Simulation summary

Formula & Space group & experimental value & Functional & Result \\
\hline
ferrous orthotitanate (Fe$_{2}$TiO$_{4}$) & #12 & Fe2TiO4 (ulvospinel, Fd-3m): density 4.776 g/cm³ & r²SCAN+U & density 4.76 g/cm³; energy above competing phases 11 meV/atom \\
potassium chloropalladite (K$_{2}$PdCl$_{4}$) & #123 & density 2.67 g/cm³ (flotation) & r²SCAN & density 2.65 g/cm³; energy above competing phases -56 meV/atom; cohesive energy 3.19 eV/atom \\
BaNiCuP$_{2}$ & #119 & - & r²SCAN & density 5.68 g/cm³; energy above competing phases 35 meV/atom; cohesive energy 4.21 eV/atom; states at Fermi level 0.61 per eV per atom \\
NiHfTe & #129 & - & GGA-PBE & density 9.41 g/cm³; energy above competing phases 265 meV/atom; cohesive energy 4.93 eV/atom; states at Fermi level 0.63 per eV per atom \\
Cs$_{2}$AuP & #63 & - & GGA-PBE & density 5.60 g/cm³; energy above competing phases -87 meV/atom; cohesive energy 2.46 eV/atom \\
La$_{2}$MgFeO$_{6}$ & #14 & - & r²SCAN+U & density 6.28 g/cm³; energy above competing phases 14 meV/atom \\
Li$_{2}$AlCrO$_{4}$ & #166 & - & r²SCAN+U & density 3.90 g/cm³; energy above competing phases 7 meV/atom \\
MnOF & #92 & - & r²SCAN+U & density 4.62 g/cm³; energy above competing phases 17 meV/atom \\